Crystal  Space group  Case  Functional  Remark  Result
monoclinic ZrO<sub>2</sub>  P2<sub>1</sub>/c  nearest-neighbor v<sub>O</sub>–C<sub>O</sub> pair, defect charge 0, O sites with CN = 3 (host O–Zr 2.05–2.16 Å) and CN = 4 (host O–Zr 2.15–2.27 Å)  DFT (r2SCAN)  such values missed their lab check, which had only other elements  initial-state Zr 3d BE shift vs. pristine bulk (one atom at 1.9 Å from the defect center, lower-valued of 2 distinct environments there) -0.84 eV; initial-state ΔE<sub>B</sub>(Zr 3d) w.r.t. perfect crystal (one atom at r = 1.9 Å from defect center, higher-valued of 2 site types at this r) -0.71 eV; initial-state Zr 3d core-level shift ΔE<sub>B</sub> with respect to the perfect crystal for the atom at 2.7 Å from the defect centre -0.37 eV; initial-state Zr 3d core-level shift ΔE<sub>B</sub> with respect to the perfect crystal for the atom at 3.2 Å from the defect centre -0.26 eV; initial-state Zr 3d core-level shift ΔE<sub>B</sub> with respect to the perfect crystal for the atom at 3.3 Å from the defect centre 0.20 eV; initial-state Zr 3d core-level shift ΔE<sub>B</sub> with respect to the perfect crystal for the atom at 5.0 Å from the defect centre 0.23 eV
atomic H adsorbed on fluorinated bixbyite In2O3(111), with 10.1 F per nm²  -  at an adsorbate coverage of 0.56 per square nanometre  r2SCAN+rVV10  not checked against measurements; a self-trapped state could be lower; the gap nearly closes, so it's sensitive to the cell and method; one of several forms of this termination  binding energy to the surface (negative if bound) -3.15 eV; adsorption energy E<sub>ads</sub>, with ½ E(H<sub>2</sub>) as the adsorbate reference -0.81 eV